| formula | space group | system | method | result |
|---|---|---|---|---|
| HfZr2TiSe8 | R3m | at 6 GPa | PBEsol | density of states within about 0.4 eV of the Fermi level 0.411 states/eV per atom |
| Fe5CuSe6 | R-3 | - | PBE | density of states within about 0.4 eV of the Fermi level 0.952 states/eV per atom; spin polarisation near the Fermi level -34.99 %; largest spin moment on one atom 2.643 μB |